DFT results

[RPBE at r2SCAN's lattice] diamond cubic Si (space group No. 227), substitutional Te dopant neighboring a substitutional C dopant (Te_Si–C_Si), charge 0, C3v symmetry, local vibrational mode: the only one, 2-fold degenerate: vibrational wavenumber in the harmonic approximation using a cell with 64 sites and a single k point = 786 cm⁻¹
[r2SCAN+rVV10] amorphous SiO₂ with 4.1 OH/nm², band of the Hf-N stretch of N bonded to two C and Hf (mixed with the rock of CH3 bonded to C; 2 modes per cell) at the reacting site after the step O-H* + O-Hf(NEtMe)3* → (O)2Hf(NEtMe)2* + HNEtMe (earlier: Hf(NEtMe)4 binds at O-H and loses NEtMe as HNEtMe), simulation cell of 1.5 nm² (remark: such values missed their lab check in r2SCAN+rVV10; one small patch, and a learned potential made the glass; the product may have lower forms): intensity-weighted harmonic frequency ΣI_iω_i/ΣI_i = 583 cm⁻¹, harmonic band position after H → D exchange = 508 cm⁻¹
[r2SCAN+rVV10] hydroxylated α-Al2O3(0001), with 15.3 bridging OH per nm², band of the O-H stretch of weakly hydrogen-bonded OH bonded to two Al (mixed with the O-H stretch of hydrogen-bonded OH bonded to two Al; one mode per cell) at the reacting site after the step O-H* + MoF6 → O-MoF5* + HF, 1.4 nm² cell (remark: such values missed their lab check in r2SCAN+rVV10; the product may have lower forms): harmonic wavenumber = 3796 cm⁻¹, harmonic band position after H → D exchange = 2763 cm⁻¹
[DFT (r2SCAN)] β-Si3N4 (space group P63/m), C on Si's site, charge 0, Cs symmetry, local vibrational mode: the highest of 3, in a phonon gap (remark: its lab check passed, but had no case like this): harmonic wavenumber = 783 cm⁻¹, harmonic frequency with ¹³C substituted for ¹²C at the defect C atom = 774 cm⁻¹, harmonic vibrational frequency with one ¹⁴N atom 1.54 Å from the defect's C replaced by ¹⁵N = 778 cm⁻¹
[PBEsol at r2SCAN's lattice] bixbyite In2O3 (space group Ia-3), interstitial F next to interstitial H, charge 0, C1 symmetry, local vibrational mode: the highest of 6, mainly a stretch of O-H: harmonic wavenumber = 3260 cm⁻¹